{"compound": "rhombohedral Fe3Pd3Pt2", "space_group": "R-3m", "system": "on the lattice of Co3Pt2Fe3", "method": "HSE06", "total magnetic moment per atom [μ_B/atom]": 1.43}
{"compound": "monoclinic AlMg2NaS3Se", "space_group": "Cm", "system": "-2% biaxial strain in the (010) plane", "method": "HSE06", "cell volume per atom [Å^3/atom]": 23.1}
{"compound": "Mg2Sn2PAs3", "space_group": "Cc", "method": "mBJ", "remark": "doubtful: the gap is so narrow that the bands may be crossed or inverted", "calculated energy gap [eV]": 0.13}
{"compound": "MnRhNiGa", "space_group": "Pmmm", "method": "LDA", "MAE (positive for easy axis) [meV per atom]": -0.113, "E_MCA/V (easy axis positive) [MJ/m³]": -1.474, "orbital magnetic moment of the most magnetic element [Bohr magnetons]": 0.020, "Hill-averaged Poisson ratio": 0.330, "longitudinal sound velocity vl (polycrystalline) [km s⁻¹]": 5.757, "transverse elastic wave velocity in the polycrystal [km s⁻¹]": 2.900}